| Compound | Case | Functional | Remark | Adiabatic electron affinity E$_{ea}$ [eV] | Anion vertical detachment energy [eV] |
|---|---|---|---|---|---|
| gaseous MgCp(NHMe) | name: (cyclopentadienyl)(methylamido)magnesium | CCSD(T)//ωB97X-D3(BJ) | not checked against measurements; the ion is at best metastable | 0.03 | 0.61 |